Computed values

BaIn2Y in P4/mmm, no. 123, (110) surface, 5.5 Å thick layer
functional: HSE06
density of states within about 0.2 eV of the Fermi energy: 0.593 states/eV per atom

Au3Cu in Pmmm, no. 47, (110) surface, 4.1 Å thick layer
functional: r2SCAN
density of states within about 0.2 eV of the Fermi energy: 0.340 states/eV per atom